DFT results

We ran r²SCAN on NbGa₃ (I4/mmm, No. 139) and found that its volumetric mass density is 8.00 g/cm3, its E_compound − E_competing phases is -21 meV per atom, its cohesive energy per atom is 4.09 eV atom⁻¹ and its density of states at the Fermi level is 0.15 per eV per atom.
When Y₈Sc₇O₂₀(AsO₄) (P1̄, No. 2) (no spin) is calculated with r2SCAN0, the volumetric mass density is 5.08 g/cm3.
When Sr₆BiFe(BO₃)₆ (R3̄, No. 148) is calculated with r²SCAN, the volumetric mass density is 4.73 g/cm3, the E_compound − E_competing phases is -8 meV per atom and the cohesive energy per atom is 6.11 eV atom⁻¹.
When Ti₂CrPd (Fm3̄m, No. 225) is calculated with r²SCAN, the volumetric mass density is 7.28 g/cm3, the E_compound − E_competing phases is 158 meV per atom, the cohesive energy per atom is 4.42 eV atom⁻¹ and the density of states at the Fermi level is 0.43 per eV per atom.
We ran r²SCAN on ZrRhZn (Cmcm) and found that its volumetric mass density is 8.55 g/cm3, its E_compound − E_competing phases is -40 meV per atom, its cohesive energy per atom is 4.94 eV atom⁻¹ and its density of states at the Fermi level is 0.47 per eV per atom.
When ZnHf(BO3)2 (R-3) is calculated with r2SCAN+rVV10, the volumetric mass density is 6.16 g/cm3, the E_compound − E_competing phases is 40 meV per atom and the cohesive energy per atom is 6.61 eV atom⁻¹.
When Ba₂Nd₂Cu₂Ti₂O₁₁ (P4/mmm, No. 123) is calculated with r²SCAN, the volumetric mass density is 6.61 g/cm3 and the E_compound − E_competing phases is -6 meV per atom.
We ran r2SCAN+rVV10 on Hg₂Ge₂Sb₃P (C2, No. 5) and found that its volumetric mass density is 6.86 g/cm3, its E_compound − E_competing phases is 96 meV per atom, its cohesive energy per atom is 2.60 eV atom⁻¹ and its density of states at the Fermi level is 0.01 per eV per atom.
When bilayer ruthenate Ca₃Ru₂O₇ is calculated with r2SCAN+U, the volumetric mass density is 4.91 g/cm3 and the E_compound − E_competing phases is -3 meV per atom.
We ran r2SCAN+rVV10 on IrMoSb₄C₆O₆F₂₆ (P1, No. 1) and found that its volumetric mass density is 3.72 g/cm3, its E_compound − E_competing phases is 164 meV per atom and its cohesive energy per atom is 4.45 eV atom⁻¹.
When Bi₂SeS₂ (Pnma, No. 62) is calculated with r2SCAN+rVV10, the volumetric mass density is 7.14 g/cm3, the E_compound − E_competing phases is 4 meV per atom and the cohesive energy per atom is 3.23 eV atom⁻¹.
We ran r²SCAN on V₂P₅O₁₆ (P2/c, No. 13) and found that its volumetric mass density is 2.67 g/cm3, its E_compound − E_competing phases is -3 meV per atom, its cohesive energy per atom is 5.53 eV atom⁻¹ and its density of states at the Fermi level is 0.18 per eV per atom.